Calculated properties

compound	space group	method	result
barium magnesium rhenium oxide (Ba4MgRe2O12)	R3m	r2SCAN with spin–orbit coupling	valence-band spin-splitting energy 0.00 meV; spin-orbit-induced spin splitting in the conduction band 5 meV; spin-splitting parameter α of the conduction band 0.12 eV Å
SbP5	Cm	r2SCAN with spin–orbit coupling	valence-band spin-splitting energy 34 meV; spin-orbit-induced spin splitting in the conduction band 3 meV; spin-splitting parameter α of the conduction band 0.15 eV Å
yttrium niobium sulfide (YNb3S6)	P63/mcm	r2SCAN with spin–orbit coupling	valence-band spin-splitting energy 0.00 meV; α (VB spin splitting) 0.00 eV Å; spin-orbit-induced spin splitting in the conduction band 0.00 meV; spin-splitting parameter α of the conduction band 0.00 eV Å
BiGaO2S	P4mm	r2SCAN with spin–orbit coupling	valence-band spin-splitting energy 8 meV; α (VB spin splitting) 0.22 eV Å; spin-orbit-induced spin splitting in the conduction band 4 meV; spin-splitting parameter α of the conduction band 0.23 eV Å
C4H2ClN3O2	Pna21	r2SCAN with spin–orbit coupling	valence-band spin-splitting energy 0.00 meV; spin-orbit-induced spin splitting in the conduction band 0.00 meV
Ba2Bi2Se5	P-3m1	r2SCAN with spin–orbit coupling	valence-band spin-splitting energy 0.00 meV; α (VB spin splitting) 0.00 eV Å; spin-orbit-induced spin splitting in the conduction band 0.00 meV; spin-splitting parameter α of the conduction band 0.00 eV Å
barium yttrium molybdenum oxide (Ba3Y2MoO9)	Immm	r2SCAN with spin–orbit coupling	valence-band spin-splitting energy 0.00 meV; α (VB spin splitting) 0.00 eV Å; spin-orbit-induced spin splitting in the conduction band 0.00 meV; spin-splitting parameter α of the conduction band 0.00 eV Å
C3H3AgN2O3S	P21/c	r2SCAN with spin–orbit coupling	valence-band spin-splitting energy 0.00 meV; α (VB spin splitting) 0.00 eV Å; spin-orbit-induced spin splitting in the conduction band 0.00 meV; spin-splitting parameter α of the conduction band 0.00 eV Å